Computed values

Within DFT-r2SCAN, V₇Ni₆ (R3̄m) is found to have a NN Ni–Ni separation of 2.30 Å, a NN V–V separation of 2.30 Å and a shortest V–Ni distance of 2.38 Å.

Cu₃Pd₄O₁₂ (Im3̄) was studied in DFT-r2SCAN, where its average atomic basin volume of copper from Bader analysis equals 8.4 Å3, its average atomic basin volume of palladium from Bader analysis equals 11.1 Å3 and its average atomic basin volume of oxygen from Bader analysis equals 10.8 Å3.

Within DFT-r2SCAN, GaVMo₃S₈ (R3m) is found to have a N_V (300 K) of 3.9e+20 cm⁻³, a separation of the two highest valence bands in the VBM spin channel of 1.00 eV and a ΔE to VB top of opposite spin of 0.40 eV.

LaScIn (P4/nmm) was studied in DFT-r2SCAN, where its mean atomic volume equals 28.9 Å³ per atom.

Cr4Ir5Zn (P4/mmm) was studied in DFT-r2SCAN, where its shear modulus μ equals 123 GPa, its tensile modulus equals 312 GPa, its Poisson's ratio (μ) equals 0.27, its ρ_calc equals 15.1 g/cm3, its inverse volume compressibility equals 228 GPa and its elastic anisotropy (universal index) equals 1.1.

Within DFT-r2SCAN, ZrIr2Si2 (P4/nmm) is found to have an ε_2 at 3 eV excluding the intraband (Drude) term of 15 and an ε_2 at 5 eV excluding the intraband (Drude) term of 11.

FeCoNiPt (Pmmm) was studied in DFT-r2SCAN, where its shear modulus μ equals 98.1 GPa, its tensile modulus equals 255 GPa, its Poisson's ratio (μ) equals 0.30, its ρ_calc equals 12.4 g/cm3, its inverse volume compressibility equals 212 GPa and its elastic anisotropy (universal index) equals 1.4.

strontium niobium oxynitride (SrNbO₂N) (P4₂/mcm) was studied in DFT-r2SCAN, where its density of states effective mass for electrons equals 1.3 m₀, its conduction-band effective DOS at 300 K equals 3.6e+19 cm⁻³, its CB1–CB2 separation equals 0.00 eV, its hole effective mass equals 0.43 m₀, its density of states effective mass of holes equals 1.3 m₀ and its N_V (300 K) equals 3.7e+19 cm⁻³.

Within DFT-r2SCAN, Mg₃NiSi₃ (C2/m) is found to have a perceptual lightness L* of 73, a colour parameter a* of -1, a yellowness (b*) of -8 and a CIE 1976 a,b chroma of 8.

Sc₆AsO₁₂ (R3̄) was studied in DFT-r2SCAN, where its per-atom electron population of the occupied Sc(3d) states equals 1.2, its occupied Sc 3d band center relative to the Fermi level equals -2.49 eV, its per-atom electron population of the occupied As(4s) states equals 0.6, its occupied As 4s band center relative to the Fermi level equals -8.79 eV, its per-atom electron population of the occupied As(4p) states equals 1.1 and its occupied As 4p band center relative to the Fermi level equals -5.11 eV.

Within DFT-r2SCAN, BaRh₆As₄ (P6̄m2) is found to have a shortest Rh–As distance of 2.52 Å and a shortest Ba–As distance of 3.13 Å.

Within DFT-r2SCAN, Na₃Sn₂ClF₆ (R3̄c) is found to have a C11 of 43.1 GPa, a C12 of 22.3 GPa, a C13 of 11.3 GPa, a C33 of 35.8 GPa, a C44 of 11.2 GPa and a C14 of -0.4 GPa.

Within DFT-r2SCAN, Li₂TaO₃ (C2/m) is found to have a shear modulus μ of 72.5 GPa, a tensile modulus of 181 GPa, a Poisson's ratio (μ) of 0.25, a ρ_calc of 7.04 g/cm3, an inverse volume compressibility of 114 GPa and an elastic anisotropy (universal index) of 1.5.

CaPt₂Sn₂ (P2₁/m) was studied in DFT-r2SCAN, where its average atomic basin volume of calcium from Bader analysis equals 14.9 Å3, its average atomic basin volume of platinum from Bader analysis equals 27.3 Å3 and its average atomic basin volume of tin from Bader analysis equals 21.4 Å3.

Within DFT-r2SCAN, SrPdCuAs2 (P4/nmm) is found to have an absorption cross section per unit volume of a small sphere in water from 400 to 700 nm of 24 μm²/μm³ and an absorption cross section per unit volume of a small sphere in water from 700 to 1350 nm of 7.7 μm²/μm³.

Within DFT-r2SCAN, V2IrN (R-3m) is found to have a plasma frequency of 5.67 eV, a r.m.s. Fermi speed of 5.26 ×10⁵ m/s, a ρλ of 8.41 ×10⁻¹⁶ Ω m², a minimum unscreened plasma frequency of 3.85 eV, a maximum plasma frequency of 6.39 eV and a resistivity–mean free path product along the best axis of 6.73 ×10⁻¹⁶ Ω m².